Simulation summary

| Crystal | Space group | Theory | Result | experiment |
|---|---|---|---|---|
| B20 osmium monosilicide | - | DFT-r2SCAN | crystallographic density Dx 13.46 g/cm3; ΔE vs. competing phases -2 meV atom⁻¹; cohesion energy 6.77 eV per atom | density = 13.704 g/cm³ (X-ray) |
| La2O | Fd-3m | DFT-r2SCAN | crystallographic density Dx 6.31 g/cm3; cohesion energy 5.47 eV per atom; electronic DOS g(EF) 0.455 per eV per atom | - |
| NaMgAs | P4/nmm | r2SCAN+rVV10 | crystallographic density Dx 2.99 g/cm3; ΔE vs. competing phases -96 meV atom⁻¹; cohesion energy 2.79 eV per atom | - |
| Co2AlO4 | Imma | DFT-r2SCAN | crystallographic density Dx 5.28 g/cm3; ΔE vs. competing phases 0 meV atom⁻¹; cohesion energy 5.51 eV per atom | - |
| Ru2BeGe | P4/mmm | r2SCAN+rVV10 | crystallographic density Dx 9.78 g/cm3; ΔE vs. competing phases 118 meV atom⁻¹; cohesion energy 5.53 eV per atom; electronic DOS g(EF) 0.71 per eV per atom | - |
| CuInSnS4 | Imma | r2SCAN+rVV10 | crystallographic density Dx 4.91 g/cm3; ΔE vs. competing phases -27 meV atom⁻¹; cohesion energy 3.84 eV per atom | CuInSnS4 (cubic, Fd-3m): density = 4.86 g/cm³ (direct density measurement) |
| cubic antiperovskite Ca3AuN | - | DFT-r2SCAN | crystallographic density Dx 4.96 g/cm3; ΔE vs. competing phases 34 meV atom⁻¹; cohesion energy 3.74 eV per atom; electronic DOS g(EF) 0.49 per eV per atom | - |
| Ti4PdCu | P4/mmm | OFR2 | crystallographic density Dx 6.51 g/cm3; electronic DOS g(EF) 0.47 per eV per atom | - |
| CsLuCdTe3 | Cmcm | r2SCAN+rVV10 | crystallographic density Dx 6.13 g/cm3; ΔE vs. competing phases -14 meV atom⁻¹; cohesion energy 3.59 eV per atom | density = 6.106 g/cm³ (orthorhombic, X-ray density) |
| V3B4 | Immm | DFT-r2SCAN | crystallographic density Dx 5.51 g/cm3; ΔE vs. competing phases 6 meV atom⁻¹; cohesion energy 6.42 eV per atom; electronic DOS g(EF) 0.38 per eV per atom | density = 5.5 g/cm³ (given as specific gravity) |
| BaMn2Ru4O11 | P6_3mc | DFT-r2SCAN | crystallographic density Dx 6.74 g/cm3; ΔE vs. competing phases 27 meV atom⁻¹; cohesion energy 5.25 eV per atom | - |
| sodium hexathiohypodiphosphate | C2/m | DFT-r2SCAN | crystallographic density Dx 2.11 g/cm3; ΔE vs. competing phases -51 meV atom⁻¹; cohesion energy 3.41 eV per atom | - |
| HfZr2Ni | Cmcm | DFT-r2SCAN | crystallographic density Dx 8.88 g/cm3; ΔE vs. competing phases 21 meV atom⁻¹; cohesion energy 5.83 eV per atom; electronic DOS g(EF) 1.09 per eV per atom | - |
| BiInTe | Pnma | r2SCAN+rVV10 | crystallographic density Dx 7.23 g/cm3; ΔE vs. competing phases -13 meV atom⁻¹; cohesion energy 2.87 eV per atom | - |
| tetragonal ZrOS | P4/nmm | DFT-r2SCAN | crystallographic density Dx 5.60 g/cm3; ΔE vs. competing phases 29 meV atom⁻¹; cohesion energy 6.60 eV per atom | ZrOS (cubic, P213): density = 4.87 g/cm³ |
| Sc4TiN5 | C2/m | DFT-r2SCAN | crystallographic density Dx 4.54 g/cm3; ΔE vs. competing phases 1 meV atom⁻¹; cohesion energy 6.61 eV per atom; electronic DOS g(EF) 0.16 per eV per atom | - |